According to GGA-PBEsol, CoNiAl$_2$ (space group P4/mmm, #123) has a DOS within ~0.4 eV of E$_F$ of 0.553 states/eV per atom.
At the GGA-PBE level, a (010)-oriented surface of Ta$_3$CN$_2$ (space group Ama2, #40) (13.5 Å thick film) shows a DOS within ~0.2 eV of E$_F$ of 0.366 states/eV per atom.
At the GGA-PBE level, neutral antisite silver on the titanium sublattice (Ag$_{Ti}$) in Ti$_6$AgAu (space group Fm-3m, #225) (32-site supercell, all Δμ = 0 relative to the elemental phases) shows a formation enthalpy of 0.23 eV.
At the DFT-LDA level, a neutral titanium monovacancy (V$_{Ti}$) in tetragonal SrTiO$_3$ (space group I4/mcm, #140) (supercell size: 30 atoms) (remark: doubtful: the moment doesn't fit the electron count, so bands are partly filled on this k-mesh) shows a total spin magnetic moment of the cell of 3.615 μ_B and a largest single-site spin moment (m$_{max}$) of 0.441 μ_B.